Calculated properties

Calculations on hexagonal MoSi2 in P6222 (C40-type, [10-10] tensile loading, transverse and shear stresses relaxed) with DFT (PBEsol) (remark: not checked against measurements; treated as a metal, though r2SCAN gives it a small gap) yield an engineering strain corresponding to the ideal tensile strength of 14 %.
With RPBE, we obtain for hexagonal Si in P63/mmc (hexagonal-diamond structure, in tension along [0001], other stresses relaxed) (remark: not checked against measurements) an engineering strain corresponding to the ideal tensile strength of 17.5 %.
Calculations on cubic Ni in Fm-3m (under uniaxial tension along [211], all other stress components relaxed) with DFT (r2SCAN) (remark: not checked against measurements; in PBEsol an instability sets in before the peak) yield an engineering strain corresponding to the ideal tensile strength of 22.5 %.